First-principles data

revPBE gives the (001) facet of rutile SnO$_2$ (P4$_2$/mnm, no. 136) (film 8.0 angstroms in thickness) (remark: doubtful: it includes the strain energy of another functional's geometry) a surface energy of 1.60 J/m².

LAK predicts that tetragonal ordered Sc$_{0.5}$In$_{0.25}$Ga$_{0.25}$N (I4/mmm, no. 139) has a computed band gap of 1.05 eV.

GGA-PBEsol gives Ta-site W (7-fold site) in orthorhombic ordered Ta$_{1.5}$Nb$_{0.5}$O$_5$ (Pmm2, no. 25) (1 of 6 replaced) (remark: doubtful) a net spin moment of the cell of 0.000 μB and a largest spin moment on one atom of 0.000 μB.

PET-OMat-S (machine-learned potential) gives tetragonal YB$_2$C$_2$ (P4/mbm, no. 127) a volume of 10.2 Å³ per atom.

vdW-DF-cx gives MoSi2-type Au2Al (I4/mmm) a density of states within about 0.2 eV of the Fermi level of 0.229 states/eV per atom and a mean Fermi velocity of 11.89 10⁵ m/s.

HSE06@PBE predicts that the (0001) facet of rhombohedral GaAlO$_3$ (R$\bar{3}$, no. 148) (film 8.9 angstroms in thickness) has an ionization energy of 7.88 eV.

GGA-PBEsol gives rhombohedral Pb$_2$SnCd$_2$S$_5$ (R3m, no. 160) a computed smallest direct gap of 0.555 eV.

PBE+D3 predicts that the (110) facet of thortveitite-type Mg$_2$As$_2$O$_7$ (film 10.4 angstroms in thickness) (remark: doubtful: it includes the strain energy of another functional's geometry) has a surface energy of 0.72 J/m².

GGA-PBEsol predicts that a neutral Mg-on-Zn antisite (site 2 of 2) in Mg3MnZn2O6 (P3m1) (36-atom cell, from the pure elements) (remark: not the ground state) has a formation energy of -2.39 eV.

revPBE+D3(BJ) gives Zn3Cd2S3Se2 (Cm) (remark: doubtful: it includes the strain energy of another functional's geometry) a formation energy of -0.73 eV per atom.

HSE06 gives a neutral F vacancy defect in LiF (54 atoms per supercell) a computed widest gap near the Fermi level of 6.885 eV, a computed gap between filled and empty levels of 2.296 eV, a net spin moment of the cell of 1 μB and a largest spin moment on one atom of 0.017 μB. When undoped LiF (Fm-3m) is measured, the band gap is 13.7 eV (single crystal, optical absorption).

GGA-PBE gives SrAg2Au3 (Cmmm) a mean distance from Au to its 6 nearest neighbours of 2.863 Å.